We ran DD-r2SCANH on Ba3Sc4O9 (barium scandium oxide) in R-3 and found that its theoretical electronic band gap is 5.99 eV.
When GaNbO4 (gallium niobium oxide) in P2_12_12 is calculated with DFT (LDA), the theoretical electronic band gap is 1.97 eV.